Simulation summary

Crystal; Space group; System; Method; Remark; Result
4H-SiC; P63mc; B on C's site next to S on C's site; DFT-HSE06; -; "μ_spin(q = +1) 0 μB; μ_spin(q = 0) 1 μB; μ_spin(q = -1) 0 μB"
zircon-type ZrSiO₄; -; Si vacancy adjacent to substitutional P on the Si site; DFT-HSE06; "the host may rearrange around P_Si–v_Si(+2); P_Si–v_Si can rearrange into a lower defect; a lower state of P_Si–v_Si(+2) may be missing"; μ_spin(q = +2) 3 μB
zinc-blende CdTe; F4̄3m; substitutional Cl on the Te site adjacent to substitutional As on the Te site; DFT-HSE06; -; μ_spin(q = 0) 0 μB
diamond-cubic Ge; Fd-3m; As on Ge's site next to Sn on Ge's site; DFT-HSE06; -; μ_spin(q = +1) 0 μB
wurtzite ZnO; -; substitutional Na on the Zn site adjacent to substitutional F on the O site; DFT-HSE06; -; μ_spin(q = 0) 0 μB
alpha-Al2O3; R-3c; Mg on Al's site next to Y on Al's site; DFT-HSE06; -; "μ_spin(q = +2) 3 μB; μ_spin(q = +1) 2 μB; μ_spin(q = 0) 1 μB; μ_spin(q = -1) 0 μB"
zinc-blende AlAs; F-43m; Te on As's site next to a vacancy of Al; DFT-HSE06; -; "μ_spin(q = -1) 1 μB; μ_spin(q = -2) 0 μB"
2H-MoS₂; P6₃/mmc; S vacancy adjacent to substitutional F on the S site; DFT-HSE06; F_S–v_S(+1) has its parts in two layers; μ_spin(q = +1) 0 μB
zinc-blende InP; F-43m; Mg on In's site next to Zn on In's site; DFT-HSE06; -; "μ_spin(q = 0) 0 μB; μ_spin(q = -2) 0 μB"
cubic Sc2O3; Ia-3; Si on Sc's site next to a vacancy of O; DFT-HSE06; -; "μ_spin(q = +3) 0 μB; μ_spin(q = +2) 1 μB; μ_spin(q = +1) 0 μB; μ_spin(q = -1) 0 μB; μ_spin(q = -3) 0 μB"
diamond cubic Si; Fd3̄m; Sb substitutional adjacent to a Bi substitutional; DFT-HSE06; -; "μ_spin(q = +2) 0 μB; μ_spin(q = +1) 1 μB; μ_spin(q = 0) 0 μB"
monoclinic ZrO₂; P2₁/c; substitutional Y on the Zr site adjacent to substitutional Hf on the Zr site; DFT-HSE06; -; "μ_spin(q = +1) 2 μB; μ_spin(q = 0) 1 μB; μ_spin(q = -1) 0 μB"